Task: estimate the PBE0-D3(BJ) on r²SCAN+rVV10 geometries result for the reaction B-O + H2O → B-OH + H-O of one molecule with one B-O bond in BSG oxide with a 4:15 B-to-Si atomic ratio (simulation cell Si₃₀B₈O₇₂) (B–O scission at a site chosen as representative, 1.36 Å bond, target B bound to 3 O, leaving-group O shared by 1 B and 1 Si with a bridging angle of 150°) (remark: not checked against measurements; the glass is a bond-switching model).
Answer: insertion energy of the intact molecule from the gas phase to a site beside the bond in the empty glass -0.47 eV

Task: estimate the transition-state theory on r²SCAN+rVV10 result for (dimethylamino)trimethylsilane adsorbed on NH-terminated TiN(111) (a full NH monolayer on the sites of the next N layer) (0.93 nm² supercell) (remark: not checked against measurements).
Answer: Arrhenius Ea for molecular desorption at 250 °C 0.55 eV, log10 of the prefactor of molecular desorption in s⁻¹ at 250 °C 17.6, log10(k_des/s⁻¹) for molecular desorption at 150 °C 11.0, log10(k_des/s⁻¹) for molecular desorption at 250 °C 12.3 and log10(k_des/s⁻¹) for molecular desorption at 350 °C 13.1

Task: estimate the PBE0-D3(BJ)//ωB97X-D3(BJ) result for the gas-phase dissociative electron attachment e⁻ + Ir(Me-amd) → Ir⁻ + Me-amd (Me-amd: N,N'-dimethylacetamidinato) (remark: not checked against measurements).
Answer: thermodynamic energy threshold E_thr at 0 K 1.51 eV

Task: estimate the r²SCAN+rVV10 result for monoclinic (P21/c) ZrO2 with Si on 6.25% of the cation sites and Sn on 6.25% of the cation sites (stress-free, one quasi-random Zr28Si2Sn2O64 cell) (remark: the monoclinic phase is strongly distorted; a more distorted form of the stress-free monoclinic phase is lower).
Answer: density ρ 5.780 g/cm³ and effective polar optical phonon frequency 350 1/cm